First-principles data

CaPbSSe in R3m, no. 160 by HSE06 -> calculated band gap 2.2 eV
VAu4 in I4/mmm, no. 139, +3% biaxial strain in the (001) plane by MACE-MPA-0 (machine-learned potential) -> lowest optical phonon at the zone centre (negative if imaginary) 46.45 cm⁻¹
ZnSiN2 in P3m1, no. 156, -0.75% uniaxial strain along [11-20] by HSE06 -> calculated smallest direct gap 2.070 eV
Au8MnCu3 in C2/m by SevenNet-0 (machine-learned potential) -> volume 16 Å³/atom